{"formula": "LiNa3Nb4O12", "sg": "C2", "xc": "DFT (PBEsol)", "remark": "doubtful: the cell and its end members may not have kept one structure", "LiNbO3–NaNbO3 mixing energy (C2/c endmembers as reference) [meV atom⁻¹]": -4.119}